- Ca4Rh3H12 (space group Im-3m), r2SCAN structure: r2SCAN + Boltzmann transport with a constant mean free path (remark: this method missed its lab check; the mean Hall coefficient's sign depends on the scattering that is assumed; the bands' parts of the mean Hall coefficient nearly cancel, so unequal scattering could change even its sign) weak-field ordinary Hall coefficient at 295 K -0.918 ×10⁻¹⁰ m³/C
- LiBaGe$_2$ (space group Pnma, #62), geometry optimized at the r²SCAN level, axis convention b < a < c: r2SCAN+SOC + Boltzmann transport with a constant relaxation time (remark: the same calculation in r2SCAN missed its lab check on Hall coefficients for a constant mean free path; the mean Hall coefficient's sign depends on the scattering that is assumed; so anisotropic that a polycrystal's value can lie far from the mean) ordinary low-field Hall coefficient R$_H$ for B ∥ a at 295 K (negative for electrons) 4.09 ×10⁻¹⁰ m³/C, ordinary R$_H$ (B ∥ b, B → 0, 295 K) 1.62 ×10⁻¹⁰ m³/C, low-field ordinary Hall coefficient R$_H$ at 295 K for B ∥ c 3.15 ×10⁻¹⁰ m³/C, ordinary Hall coefficient R$_0$ in the weak-field limit at 295 K, averaged over directions (negative for electron-like carriers) 2.95 ×10⁻¹⁰ m³/C
- Ba$_3$Sn$_5$ (space group Cmcm, #63), geometry optimized at the r²SCAN level, axis convention b < a < c: r2SCAN + Boltzmann transport with a constant mean free path (remark: this method missed its lab check; the bands' parts of the mean Hall coefficient nearly cancel, so unequal scattering could change even its sign) ordinary low-field Hall coefficient R$_H$ for B ∥ a at 295 K (negative for electrons) 3.59 ×10⁻¹⁰ m³/C, ordinary R$_H$ (B ∥ b, B → 0, 295 K) 8.81 ×10⁻¹⁰ m³/C, low-field ordinary Hall coefficient R$_H$ at 295 K for B ∥ c -2.13 ×10⁻¹⁰ m³/C, ordinary Hall coefficient R$_0$ in the weak-field limit at 295 K, averaged over directions (negative for electron-like carriers) 3.43 ×10⁻¹⁰ m³/C
- LaMg$_2$Pd (space group Cmcm, #63), geometry optimized at the r²SCAN level, axis convention a < c < b: r2SCAN+SOC + Boltzmann transport with a constant relaxation time (remark: the same calculation in r2SCAN missed its lab check on Hall coefficients for a constant mean free path; the mean Hall coefficient's sign depends on the scattering that is assumed; so anisotropic that a polycrystal's value can lie far from the mean) ordinary low-field Hall coefficient R$_H$ for B ∥ a at 295 K (negative for electrons) 2.01 ×10⁻¹⁰ m³/C, ordinary R$_H$ (B ∥ b, B → 0, 295 K) -5.83 ×10⁻¹⁰ m³/C, low-field ordinary Hall coefficient R$_H$ at 295 K for B ∥ c -9.28 ×10⁻¹⁰ m³/C, ordinary Hall coefficient R$_0$ in the weak-field limit at 295 K, averaged over directions (negative for electron-like carriers) -4.37 ×10⁻¹⁰ m³/C
- Ir$_3$Ge$_7$ (space group Im$\bar{3}$m, #229), structure optimized with r2SCAN: r2SCAN+SOC + Boltzmann transport with a constant relaxation time (remark: the same calculation in r2SCAN missed its lab check on Hall coefficients for a constant mean free path) weak-field ordinary Hall coefficient at 295 K 52.4 ×10⁻¹⁰ m³/C
- C14 Laves phase KAu$_2$, structure optimized with r2SCAN: r2SCAN+SOC + Boltzmann transport with a constant mean free path (remark: the same calculation in r2SCAN missed its lab check) ordinary low-field Hall coefficient R$_H$ for B ∥ a at 295 K (negative for electrons) -0.613 ×10⁻¹⁰ m³/C, low-field ordinary Hall coefficient R$_H$ at 295 K for B ∥ c -5.10 ×10⁻¹⁰ m³/C, ordinary Hall coefficient R$_0$ in the weak-field limit at 295 K, averaged over directions (negative for electron-like carriers) -2.11 ×10⁻¹⁰ m³/C
- Pd$_{13}$Tl$_9$ (space group P$\bar{3}$m1, #164), structure optimized with r2SCAN: PBEsol + Boltzmann transport with a constant mean free path (remark: the same calculation in r2SCAN missed its lab check; a component's sign depends on the scattering that is assumed) ordinary low-field Hall coefficient R$_H$ for B ∥ a at 295 K (negative for electrons) -2.35 ×10⁻¹⁰ m³/C, low-field ordinary Hall coefficient R$_H$ at 295 K for B ∥ c 1.92 ×10⁻¹⁰ m³/C, ordinary Hall coefficient R$_0$ in the weak-field limit at 295 K, averaged over directions (negative for electron-like carriers) -0.925 ×10⁻¹⁰ m³/C
- CrB-type ZrAl (space group Cmcm, #63), geometry optimized at the r²SCAN level, axis convention a < c < b: LAK + Boltzmann transport with a constant mean free path (remark: the same calculation in r2SCAN missed its lab check; so anisotropic that a polycrystal's value can lie far from the mean) ordinary low-field Hall coefficient R$_H$ for B ∥ a at 295 K (negative for electrons) 12.0 ×10⁻¹⁰ m³/C, ordinary R$_H$ (B ∥ b, B → 0, 295 K) 1.25 ×10⁻¹⁰ m³/C, low-field ordinary Hall coefficient R$_H$ at 295 K for B ∥ c 1.32 ×10⁻¹⁰ m³/C, ordinary Hall coefficient R$_0$ in the weak-field limit at 295 K, averaged over directions (negative for electron-like carriers) 4.84 ×10⁻¹⁰ m³/C
- SrCd$_2$Ga$_2$ (space group I4/mmm, #139), structure optimized with r2SCAN: r2SCAN+SOC + Boltzmann transport with a constant relaxation time (remark: the same calculation in r2SCAN missed its lab check on Hall coefficients for a constant mean free path) ordinary low-field Hall coefficient R$_H$ for B ∥ a at 295 K (negative for electrons) 1.09 ×10⁻¹⁰ m³/C, low-field ordinary Hall coefficient R$_H$ at 295 K for B ∥ c -0.025 ×10⁻¹⁰ m³/C, ordinary Hall coefficient R$_0$ in the weak-field limit at 295 K, averaged over directions (negative for electron-like carriers) 0.722 ×10⁻¹⁰ m³/C
- TaBe$_3$ (space group R$\bar{3}$m, #166), structure optimized with r2SCAN: PBEsol + Boltzmann transport with a constant mean free path (remark: the same calculation in r2SCAN missed its lab check; the mean Hall coefficient's sign depends on the scattering that is assumed) ordinary low-field Hall coefficient R$_H$ for B ∥ a at 295 K (negative for electrons) -0.712 ×10⁻¹⁰ m³/C, low-field ordinary Hall coefficient R$_H$ at 295 K for B ∥ c -1.92 ×10⁻¹⁰ m³/C, ordinary Hall coefficient R$_0$ in the weak-field limit at 295 K, averaged over directions (negative for electron-like carriers) -1.12 ×10⁻¹⁰ m³/C
- BaPt$_2$Ga$_2$ (space group P2$_1$/c, #14), r2SCAN-relaxed structure, b < c < a: LAK + Boltzmann transport with a constant relaxation time (remark: the same calculation in r2SCAN missed its lab check on Hall coefficients for a constant mean free path; a component's sign depends on the scattering that is assumed; so anisotropic that a polycrystal's value can lie far from the mean) ordinary Hall coefficient R$_0$ in the weak-field limit at 295 K, averaged over directions (negative for electron-like carriers) 9.58 ×10⁻¹⁰ m³/C
- Nb$_5$GaSn$_2$ (space group I4/mcm, #140), structure optimized with r2SCAN: HSE06 + Boltzmann transport with a constant relaxation time (remark: the same calculation in r2SCAN missed its lab check on Hall coefficients for a constant mean free path) ordinary low-field Hall coefficient R$_H$ for B ∥ a at 295 K (negative for electrons) 2.19 ×10⁻¹⁰ m³/C, low-field ordinary Hall coefficient R$_H$ at 295 K for B ∥ c -17.4 ×10⁻¹⁰ m³/C, ordinary Hall coefficient R$_0$ in the weak-field limit at 295 K, averaged over directions (negative for electron-like carriers) -4.34 ×10⁻¹⁰ m³/C
- Nb5Ga13 (space group Cmmm), r2SCAN structure, axes c < a < b: HSE06 + Boltzmann transport with a constant mean free path (remark: the same calculation in r2SCAN missed its lab check; so anisotropic that a polycrystal's value can lie far from the mean) ordinary low-field Hall coefficient R$_H$ for B ∥ a at 295 K (negative for electrons) 7.72 ×10⁻¹⁰ m³/C, ordinary R$_H$ (B ∥ b, B → 0, 295 K) 8.42 ×10⁻¹⁰ m³/C, low-field ordinary Hall coefficient R$_H$ at 295 K for B ∥ c 7.87 ×10⁻¹⁰ m³/C, ordinary Hall coefficient R$_0$ in the weak-field limit at 295 K, averaged over directions (negative for electron-like carriers) 8.00 ×10⁻¹⁰ m³/C
- rock-salt scandium monosulfide, structure optimized with r2SCAN: PBEsol + Boltzmann transport with a constant mean free path (remark: the same calculation in r2SCAN missed its lab check) weak-field ordinary Hall coefficient at 295 K -1.76 ×10⁻¹⁰ m³/C
- RhGa$_3$ (space group Cmcm, #63), geometry optimized at the r²SCAN level, axis convention a < c < b: r2SCAN + Boltzmann transport with a constant mean free path (remark: this method missed its lab check) ordinary low-field Hall coefficient R$_H$ for B ∥ a at 295 K (negative for electrons) 4.07 ×10⁻¹⁰ m³/C, ordinary R$_H$ (B ∥ b, B → 0, 295 K) 1.44 ×10⁻¹⁰ m³/C, low-field ordinary Hall coefficient R$_H$ at 295 K for B ∥ c 1.37 ×10⁻¹⁰ m³/C, ordinary Hall coefficient R$_0$ in the weak-field limit at 295 K, averaged over directions (negative for electron-like carriers) 2.29 ×10⁻¹⁰ m³/C
- YNiAl$_4$ (space group Cmcm, #63), geometry optimized at the r²SCAN level, axis convention a < c < b: PBEsol + Boltzmann transport with a constant mean free path (remark: the same calculation in r2SCAN missed its lab check; so anisotropic that a polycrystal's value can lie far from the mean) ordinary low-field Hall coefficient R$_H$ for B ∥ a at 295 K (negative for electrons) 4.31 ×10⁻¹⁰ m³/C, ordinary R$_H$ (B ∥ b, B → 0, 295 K) 1.20 ×10⁻¹⁰ m³/C, low-field ordinary Hall coefficient R$_H$ at 295 K for B ∥ c 2.31 ×10⁻¹⁰ m³/C, ordinary Hall coefficient R$_0$ in the weak-field limit at 295 K, averaged over directions (negative for electron-like carriers) 2.60 ×10⁻¹⁰ m³/C
- antiperovskite La$_3$AlC, structure optimized with r2SCAN: PBEsol + Boltzmann transport with a constant mean free path (remark: the same calculation in r2SCAN missed its lab check) weak-field ordinary Hall coefficient at 295 K 1.15 ×10⁻¹⁰ m³/C
- Ba$_2$Nb$_5$O$_9$ (space group P4/mmm, #123), structure optimized with r2SCAN: r2SCAN + Boltzmann transport with a constant mean free path (remark: this method missed its lab check; so anisotropic that a polycrystal's value can lie far from the mean) ordinary low-field Hall coefficient R$_H$ for B ∥ a at 295 K (negative for electrons) -2.99 ×10⁻¹⁰ m³/C, low-field ordinary Hall coefficient R$_H$ at 295 K for B ∥ c -4.09 ×10⁻¹⁰ m³/C, ordinary Hall coefficient R$_0$ in the weak-field limit at 295 K, averaged over directions (negative for electron-like carriers) -3.35 ×10⁻¹⁰ m³/C
- B2 LiPd, structure optimized with r2SCAN: LAK + Boltzmann transport with a constant mean free path (remark: the same calculation in r2SCAN missed its lab check) weak-field ordinary Hall coefficient at 295 K -1.56 ×10⁻¹⁰ m³/C
- YCuIn (space group P$\bar{6}$2m, #189), structure optimized with r2SCAN: r2SCAN + Boltzmann transport with a constant relaxation time (remark: this method missed its lab check on Hall coefficients for a constant mean free path; so anisotropic that a polycrystal's value can lie far from the mean) ordinary low-field Hall coefficient R$_H$ for B ∥ a at 295 K (negative for electrons) 2.42 ×10⁻¹⁰ m³/C, low-field ordinary Hall coefficient R$_H$ at 295 K for B ∥ c 21.8 ×10⁻¹⁰ m³/C, ordinary Hall coefficient R$_0$ in the weak-field limit at 295 K, averaged over directions (negative for electron-like carriers) 8.87 ×10⁻¹⁰ m³/C
- Y$_3$Cu$_4$Sn$_4$ (space group Immm, #71), crystal structure from r²SCAN, cell edges a, b, c in order of increasing length: LAK + Boltzmann transport with a constant mean free path (remark: the same calculation in r2SCAN missed its lab check; so anisotropic that a polycrystal's value can lie far from the mean) ordinary low-field Hall coefficient R$_H$ for B ∥ a at 295 K (negative for electrons) 6.74 ×10⁻¹⁰ m³/C, ordinary R$_H$ (B ∥ b, B → 0, 295 K) 9.50 ×10⁻¹⁰ m³/C, low-field ordinary Hall coefficient R$_H$ at 295 K for B ∥ c 15.1 ×10⁻¹⁰ m³/C, ordinary Hall coefficient R$_0$ in the weak-field limit at 295 K, averaged over directions (negative for electron-like carriers) 10.5 ×10⁻¹⁰ m³/C
- MAX-phase Zr$_2$InN, structure optimized with r2SCAN: PBEsol + Boltzmann transport with a constant mean free path (remark: the same calculation in r2SCAN missed its lab check) ordinary low-field Hall coefficient R$_H$ for B ∥ a at 295 K (negative for electrons) -3.75 ×10⁻¹⁰ m³/C, low-field ordinary Hall coefficient R$_H$ at 295 K for B ∥ c -5.90 ×10⁻¹⁰ m³/C, ordinary Hall coefficient R$_0$ in the weak-field limit at 295 K, averaged over directions (negative for electron-like carriers) -4.47 ×10⁻¹⁰ m³/C
- Sr$_5$Al$_9$ (space group R$\bar{3}$m, #166), structure optimized with r2SCAN: r2SCAN + Boltzmann transport with a constant relaxation time (remark: this method missed its lab check on Hall coefficients for a constant mean free path; so anisotropic that a polycrystal's value can lie far from the mean) ordinary low-field Hall coefficient R$_H$ for B ∥ a at 295 K (negative for electrons) 5.50 ×10⁻¹⁰ m³/C, low-field ordinary Hall coefficient R$_H$ at 295 K for B ∥ c 5.18 ×10⁻¹⁰ m³/C, ordinary Hall coefficient R$_0$ in the weak-field limit at 295 K, averaged over directions (negative for electron-like carriers) 5.40 ×10⁻¹⁰ m³/C
- MnP-type ZrTe (space group Pnma), r2SCAN structure, axes b < c < a: LAK + Boltzmann transport with a constant mean free path (remark: the same calculation in r2SCAN missed its lab check) ordinary low-field Hall coefficient R$_H$ for B ∥ a at 295 K (negative for electrons) -17.7 ×10⁻¹⁰ m³/C, ordinary R$_H$ (B ∥ b, B → 0, 295 K) 10.5 ×10⁻¹⁰ m³/C, low-field ordinary Hall coefficient R$_H$ at 295 K for B ∥ c -27.6 ×10⁻¹⁰ m³/C, ordinary Hall coefficient R$_0$ in the weak-field limit at 295 K, averaged over directions (negative for electron-like carriers) -11.6 ×10⁻¹⁰ m³/C